DFT (PBEsol) run on Fe1 Ga1 in Pm-3m finished: magnetic moment = 0.34 μ_B/atom
MACE-MPA-0 (machine-learned potential) run on Pd2 Ru1 Sc4 Zn1 in R-3m finished: formation energy = -0.71 eV atom⁻¹
HSE06 hybrid DFT run on Ba1 Ca1 O1 Sb2 Sr2 in I4mm finished: calculated VBM–CBM gap = 1.53 eV
r2SCAN+D3(BJ) run on Mo3 S4 Se2 in Cm, under 2 GPa finished: cell volume per atom = 18.0 A^3/atom
PET-OMat-S (machine-learned potential) run on Co2 Mn1 Ni1 in I-4m2 finished: formation energy = 0.03 eV atom⁻¹
MGGAC run on Ir4Au5 in I4/mmm finished: electronic DOS in a window of about ±0.2 eV centered on the Fermi energy = 0.691 states/eV per atom
HSEsol run on Al1 Ga1 Hf6 P1 in P-6 finished: electronic DOS in a window of about ±0.2 eV centered on the Fermi energy = 0.402 states/eV per atom
r2SCAN meta-GGA run on C6 Si3 Ta2 Ti1 in P3m1, biaxially strained by +2% in the (11-20) plane finished: out-of-plane strain ε_⊥ for the (11-20) orientation = -1.077 %